Computed values

| compound | symmetry | system | theory | remark | result |
|---|---|---|---|---|---|
| bare Ir(111) | - | N atom (bonded to C and Ta, and to Ir of the surface) of intact adsorbed Ta(NtBu)(NEt2)3, coverage 0.63 per nm² | r2SCAN on r2SCAN+rVV10 geometries | - | initial-state Bader charge of N (no core hole) -1.12 e; Q_Bader of N (final state, incl. core-hole charge) -1.11 e; gain in QTAIM electron population of the adsorbate due to the core hole (exaggerates the charge transfer) 0.81 |
| In-Ga-O in the amorphous phase (In:Ga at. ratio 1:5) | - | Ga atom (bonded to 4 O; 2.24 Å from the defect) at an O vacancy (charge +2; the missing O was bonded to 3 Ga; nearest metals Ga at 1.4 Å, Ga at 2.2 Å, Ga at 2.4 Å, Ga at 3.4 Å and Ga at 3.5 Å) | LAK on r2SCAN geometries | such values missed their lab check; a learned potential made the glass; the structure isn't a minimum in HSE06; includes a lasting rearrangement of the glass | gallium-71 quadrupolar coupling C_Q 21.6 MHz |
| Hf1 O4 Zr1 | Pc | interstitial N, net magnetization 1 μB (q = +2), 0 μB (q = +1), metastable geometry for q = +1 | r2SCAN meta-GGA | such energies were too low in their lab check | vertical photoluminescence energy for electron capture at charge +2 2.07 eV |
| V2N | P-31m | Au on N's site, the lowest of the inequivalent sites, rich limits set by the pure elements or spontaneous vacancies, ignoring other compounds | PBEsol on r2SCAN geometries | not checked against measurements | defect formation energy of dissolved Au, V-rich chemical potentials, bulk Au reference 4.91 eV; defect formation energy of dissolved Au, N-rich chemical potentials, bulk Au reference 8.28 eV |
| Pca2_1 ZrO2 (101) slab in vacuum (8 cation layers) | - | polar axis [001], 3 added O (peroxo) per side per 37 Å² cell | PBEsol on r2SCAN+rVV10 geometries | not checked against measurements; includes the effect of the field from its faces' net charge; the bare film is only metastable | chemisorption energy per O from O2 as a peroxo species on the bare film (negative when favoured) 0.125 eV |
| OSG network (SiCOH) of composition Si30C10O55H30 with a third as many CH3 groups as silicon atoms | - | reaction Si-CH3 + HBr → Si-Br + CH4 of one molecule with one Si-CH3 bond, attack at the Si of one SiO3C1 unit, 1.83 Å bond taken as typical, leaving C attached to 3 H and 1 Si at 110°, 111° and 111° to this bond | PBE0-D3(BJ) on r2SCAN+rVV10 geometries | the glass is a bond-switching model | theoretical electronic gap of the cell at k = 0 before the gas molecule enters 8.00 eV; theoretical cell bandgap at the Γ point with the molecule adjacent, prior to reaction 7.25 eV; theoretical Eg(Γ) at the transition state 5.78 eV; theoretical zone-center band gap of the reacted supercell 7.69 eV |
| O_i in a-In-Zn-O (In:Zn = 1:5) | - | site that relaxes to a peroxide ion in charge state 0, with one O bonded to two In at 2.16 and 2.21 Å and the second O to two Zn at 1.97 and 2.00 Å | HISS | a learned potential made the glass; not checked against measurements, and a related check on crystals missed; one site in one model; includes a lasting rearrangement of the glass | E_CBM - E(2-/0) 1.32 eV |
| amorphous InGaZnO4 (cooled at 270 K/ps) | - | Zn atom (neighbours O at 1.91 and 1.94 Å; H at 1.55 Å; nearest metal Zn at 2.95 Å; 1.55 Å from the defect) at an O vacancy with one H 2.1 Å away (charge -1; as H on metal; the missing O was bonded to 1 Ga and 3 Zn; the metals nearest to the vacant site are Ga at 1.7 Å, Zn at 1.8 Å, Zn at 2.0 Å, Zn at 2.6 Å and Zn at 2.7 Å) | LAK on r2SCAN geometries | such values missed their lab check; a learned potential made the glass; it may ionize in a larger cell; metals trap two of the electrons, and in HSE06 such forms are almost never as stable as charge +1; includes a lasting rearrangement of the glass | C_Q(⁶⁷Zn) 54.1 MHz; quadrupolar asymmetry 0.43 |